Calculated properties

1. YScInN3 in I4mm, neutral N vacancy (next to 4 In, 1 Sc and 1 Y), 30-atom cell, from the pure elements: PET-OMat-S (machine-learned potential) E<sub>form</sub> 1.39 eV
2. Cd<sub>4</sub>SSe<sub>2</sub>Te in Pm, neutral Cd interstitial (Cd<sub>i</sub>), biaxially strained by -1% in the (001) plane (ordered-cell indices), supercell of 32 atoms, chemical potentials of the pure elements: vdW-DF-C09 (remark: doubtful: it includes the strain energy of another functional's geometry) E<sub>form</sub> 1.70 eV
3. Cd2Zn4S3Te3 in Cm, neutral Te vacancy (site 1 of 3), 36-atom cell, from the pure elements: GGA-PBE E<sub>form</sub> 2.32 eV
4. tungsten mononitride (WN) in P6<sub>3</sub>mc, neutral W vacancy defect (VW), nitrogen-rich, 36 atoms/cell: PET-OMat-S (machine-learned potential) E<sub>form</sub> 1.89 eV
5. hafnium dioxide (HfO<sub>2</sub>) in P4<sub>2</sub>/nmc, neutral Hf interstitial (Hf<sub>i</sub>), oxygen-rich, 48 atoms/cell: GGA-PBE (remark: doubtful: it includes the strain energy of another functional's geometry) E<sub>form</sub> 15.74 eV
6. In6PAs5 in Cm, neutral As vacancy (site 5 of 5), 36-atom cell, from the pure elements: PET-MAD-S 1.6 (machine-learned potential) E<sub>form</sub> 2.63 eV
7. Ni<sub>2</sub>Pd<sub>2</sub>CoFe<sub>5</sub> in P2/m, neutral Ni antisite on the Pd site (NiPd), 30-atom supercell, elemental reference states: MACE-MPA-0 (machine-learned potential) E<sub>form</sub> 0.04 eV
8. elemental mercury (Hg) in P6/mmm, neutral vacancy (VHg) (11-fold site), 27-atom supercell, elemental reference states: DFT-LDA (remark: doubtful: it includes the strain energy of another functional's geometry) E<sub>form</sub> 0.44 eV
9. SnSrP in P4/nmm, neutral P vacancy defect (VP), 24-atom supercell, elemental reference states: GGA-PBE (remark: doubtful: it includes the strain energy of another functional's geometry) E<sub>form</sub> 0.92 eV
10. HfGeZrTiO<sub>8</sub> in C2, neutral Cu in an interstitial position (Cu<sub>i</sub>), 24-atom supercell, elemental reference states: r2SCAN meta-GGA E<sub>form</sub> 4.75 eV
11. thallous iodide (TlI) in I4/mmm, neutral Tl vacancy defect (VTl), biaxially strained by +1% in the (001) plane, supercell of 32 atoms, iodine-rich: GGA-PBE (remark: doubtful) E<sub>form</sub> 0.26 eV
12. high-temperature tetragonal niobium oxide phosphate, neutral O interstitial (O<sub>i</sub>), 28-atom supercell, elemental reference states: revTPSS (remark: doubtful: it includes the strain energy of another functional's geometry) E<sub>form</sub> 1.76 eV
13. Zn<sub>2</sub>CuNi in Pmmm, neutral Zn vacancy defect (VZn), 32-atom supercell, elemental reference states: GGA-PBEsol E<sub>form</sub> 1.59 eV
14. ilmenite cadmium metastannate, neutral Sn vacancy defect (VSn), 30-atom supercell, elemental reference states: MACE-MPA-0 (machine-learned potential) E<sub>form</sub> 10.08 eV
15. PdMnAs in P31m, neutral Mn antisite on the As site (MnAs) (next to 6 Mn and 3 Pd), 27-atom supercell, elemental reference states: SevenNet-l3i5 (machine-learned potential) E<sub>form</sub> 0.72 eV
16. Ti<sub>5</sub>Ge<sub>3</sub> in P6<sub>3</sub>/mcm, neutral N in an interstitial position (N<sub>i</sub>), germanium-rich, 32 atoms/cell: r2SCAN meta-GGA E<sub>form</sub> -3.99 eV
17. TlLuSe<sub>2</sub> in R-3m, neutral Cu in an interstitial position (Cu<sub>i</sub>), 28-atom supercell, elemental reference states: optB88-vdW (remark: doubtful: it includes the strain energy of another functional's geometry) E<sub>form</sub> 2.48 eV
18. GaIn<sub>3</sub>Pt<sub>2</sub> in P-4m2, neutral Ga interstitial (Ga<sub>i</sub>), 24-atom supercell, elemental reference states: PET-MAD-S 1.6 (machine-learned potential) E<sub>form</sub> 1.19 eV
19. CoTiGe<sub>2</sub>Si<sub>2</sub> in R3m, neutral Co antisite on the Ti site (CoTi), 24-atom supercell, elemental reference states: PET-OMat-S (machine-learned potential) E<sub>form</sub> 1.35 eV
20. Bi<sub>4</sub>S<sub>3</sub>Te<sub>3</sub> in P1, neutral S vacancy defect (VS) (site 2 of 3), 30-atom supercell, elemental reference states: PBE+D3(BJ) E<sub>form</sub> 2.21 eV
21. Ga<sub>3</sub>PAsSb in P3m1, neutral As vacancy defect (VAs), 24-atom supercell, elemental reference states: DFT-LDA (remark: doubtful: it includes the strain energy of another functional's geometry) E<sub>form</sub> 2.80 eV
22. TiZrN<sub>2</sub> in R-3m, neutral Ti antisite on the Zr site (TiZr), 28-atom supercell, elemental reference states: PET-OMat-S (machine-learned potential) E<sub>form</sub> 0.08 eV
23. Co<sub>7</sub>Ti<sub>4</sub>Ge<sub>6</sub> in Im-3m, neutral Ti vacancy defect (VTi), 34-atom supercell, elemental reference states: DFT-LDA (remark: doubtful: it includes the strain energy of another functional's geometry) E<sub>form</sub> 3.22 eV
24. MoSeTe in P6<sub>3</sub>mc, neutral Mo vacancy defect (VMo), 24-atom supercell, elemental reference states: DFT-LDA (remark: doubtful: it includes the strain energy of another functional's geometry) E<sub>form</sub> 3.77 eV